Calculated properties

Task: estimate the DFT-r2SCAN result for the ScSi–In₂AsP(001) interface.
Answer: interface energy -0.939 J/m²

Task: estimate the DFT-r2SCAN result for the C₄₉-TiSi₂–Ga₂AsSb(110) interface.
Answer: interface energy 0.861 J/m²

Q: What does DFT-r2SCAN give for the TiAl–CdS(000-1) interface?
A: The interface energy is -0.0946 J/m².

Q: What does DFT-r2SCAN give for CaSi on BeTe(110)?
A: The interface energy is -1.17 J/m².

Task: estimate the DFT-r2SCAN result for the Pt₂Si–Ge(110) interface.
Answer: interface energy 0.668 J/m²

Q: What does DFT-r2SCAN give for the Re–Ga₂AsSb(110) interface?
A: The interface energy is 1.36 J/m².

Task: estimate the DFT-r2SCAN result for the Sc–SiGe(110) interface.
Answer: interface energy -2.76 J/m²

Q: What does DFT-r2SCAN give for Ir on GaSb(110)?
A: The interface energy is 0.797 J/m².